Calculated properties

At the HSE level, a (110) slab of SnGe$_2$ [Imma, orthorhombic] (9.9 Å film, hydrogen-capped) (remark: doubtful: it includes the strain energy of another functional's geometry) shows a γ (relative to bulk and molecular H$_2$) of 0.330 J m-2.

According to BEEF-vdW, Ni$_3$Sn$_4$ [R$\bar{3}$m, rhombohedral] has a near-Fermi-level density of states (DOS, window half-width ≈ 0.2 eV) of 0.385 states/eV per atom.

At the rVV10 level, a sheet of Pd2GeO6 [C2/m] (3 layers) shows an IP of 8.0 eV.

At the vdW-DF3-opt1 level, AuCuSi [F$\bar{4}$3m, cubic] shows a volume of 16 A^3/atom.